Within DFT-PBEsol, the (001) facet of V₄Rh₄Co (I4/mmm, No. 139) (3.6 Å thick layer) is found to have an average DOS within approximately ±0.2 eV of the Fermi level of 1.435 states/eV per atom.
CoRe2O8 (P-3) was studied in PBEsol+DMFT, where its largest paramagnetic-state d-shell local moment at long times equals 2.778 Bohr magnetons and its max. instantaneous d moment equals 2.833 Bohr magnetons.
Zn substituting for Li in LiTaF6 (R-3) (1 in 4) was studied in SOGGA, where its total magnetization of the cell equals 1 Bohr magnetons and its max. atomic spin moment m_s equals 0.247 Bohr magnetons.
Mg substituting for In (site 2 of 2) in ScIn2N3 (Cc) (1 in 12) was studied in r2SCAN+rVV10, where its substitutional energy equals 0.31 eV.
ScBiO₄ (P2/c, No. 13) was studied in HISS, where its electron effective mass equals 0.45 m0.
Sn2SiGeTe6 (P31m) was studied in DFT-HSE06 (remark: doubtful: it includes the strain energy of another functional's geometry), where its formation energy equals -0.16 eV per atom.
Within DFT-r2SCAN, InSbTe₂ (R-3m, No. 166) is found to have a formation energy of -0.20 eV per atom.
The (111) surface of Co3Ni (Pm-3m) (10.0 Å film) was studied in DFT-PBEsol, where its specific surface energy equals 2.50 J/m².
Within MACE-MPA-0 (machine-learned potential), a neutral B interstitial in VCoPt14 (P4/mmm) (32-atom cell, from the pure elements) is found to have an energy of formation of -0.03 eV.
Within MACE-MPA-0 (machine-learned potential), C substituting for N (site 3 of 4) in InGaN2 (Pc) (1 in 16) is found to have a substitutional energy of 2.21 eV.
Within AM05, chlorine substituting for selenium in YScSe₂ (R-3m, No. 166) (1/14 substitution) is found to have an average DOS within approximately ±0.4 eV of the Fermi level of 0.583 states/eV per atom.
Within MVS, BaAuNiF₆ (C2, No. 5) is found to have a magnetic moment per atom of 0.11 μ_B/atom.
The (110) surface of chalcopyrite ZnSnN2 (I-42d) (8.4 Å film) was studied in HSE12, where its computed E_gap equals 1.77 eV.
Cd₄HgS₃Se₂ (R3m, No. 160) was studied in PET-MAD-S 1.6 (machine-learned potential), where its lowest zone-center optical phonon frequency (negative if imaginary) equals 19.58 cm^-1.
The (311) facet of MoCr (Fd-3m, No. 227) (7.2 Å thick layer) was studied in DFT-HSE06, where its WF equals 3.89 eV.
Silicon substituting for gallium (site 2 of 2) in Ga₃Al₂B₃P₈ (P222, No. 16) (1/6 substitution) was studied in DFT (LDA) (remark: doubtful: it includes the strain energy of another functional's geometry), where its substitutional energy equals 0.82 eV.